Computed values

KCaCu2Cl6 [P-1] / r²SCAN+U+rVV10 / states at the Fermi level per eV per atom of its element (Ca 3d) 0.057 / states at the Fermi level per eV per atom of its element (Cu 3d) 2.40 / states at the Fermi level per eV per atom of its element (Cl 3p) 0.45
Cs4InBr6 [P4/mnc] / r²SCAN+rVV10 / net moment 0.00 μB/atom
Ba2AuGa7 [P4mm] / DFT-r2SCAN / plasma frequency 4.29 eV / rms Fermi velocity 6.98 ×10⁵ m/s / resistivity times mean free path 19.7 ×10⁻¹⁶ Ω m² / lowest plasma frequency 2.88 eV / highest plasma frequency 4.84 eV / resistivity times mean free path along best axis 15.4 ×10⁻¹⁶ Ω m²
Sc5P3 [P6_3/mcm] / DFT-r2SCAN / field gradient Vzz (P) 2.04 ×10²¹ V/m² / field gradient's asymmetry (P) 0.17
Sr3InAs3 [Pnma] / r²SCAN+rVV10 / hydrostatic bulk modulus 41.6 GPa
C15H20O3 [Cc] / r²SCAN+rVV10 / mean Bader basin volume (C) 8.0 Å³ / mean Bader basin volume (H) 6.8 Å³ / mean Bader basin volume (O) 15.6 Å³
Sc2MgAu4In [R-3m] / DFT-r2SCAN / unscreened plasma energy of free electrons 4.76 eV / least unscreened plasma energy over polarisations 4.63 eV / lowest plasmon 11.35 eV / plasmonic quality −ε1/ε2 at 633 nm 0.59 / sunlight absorbed by an opaque piece 34 % / daylight through a 10 nm film 39 %
RbLiMo3O10 [Pnma] / DFT-HSE06 / calculated least direct gap 4.39 eV / calculated band gap with spin-orbit coupling 4.19 eV
K3Ca2NpO6 [C2/m] / DFT-r2SCAN / effective density of valence states at 300 K 1e+21 per cm³ / distance to the next valence band of its spin 0.49 eV / distance to the valence top of the other spin 2.13 eV
Sc3NiPt2In3 [P-62m] / DFT-r2SCAN (remark: metallic, and in good metals electrons carry most of the heat) / electronic thermal conductivity by Wiedemann Franz at 300 K 19 W/(m K) / bulk over shear modulus 2.61 / longitudinal sound speed 4.39 km/s / transverse sound speed 2.21 km/s / mean sound speed 2.48 km/s / Debye temperature 279 K / minimum lattice thermal conductivity 0.70 W/(m K)
Ba4Bi3 [I-43d] / r²SCAN+rVV10 (remark: metallic, and in good metals electrons carry most of the heat) / electronic thermal conductivity by Wiedemann Franz at 300 K (r2SCAN) 3.6 W/(m K) / bulk over shear modulus 2.02 / longitudinal sound speed 2.67 km/s / transverse sound speed 1.46 km/s / mean sound speed 1.62 km/s / Debye temperature 139 K / minimum lattice thermal conductivity 0.26 W/(m K)
SrCu2SiP [I4mm] / DFT-r2SCAN / electrons per atom (filled shells, Cu 3d) 9.7 / band centre from the Fermi level (filled shells, Cu 3d) -3.44 eV / electrons per atom (filled shells, Si 3p) 3.5 / band centre from the Fermi level (filled shells, Si 3p) -3.24 eV / electrons per atom (filled shells, P 3p) 4.3 / band centre from the Fermi level (filled shells, P 3p) -3.85 eV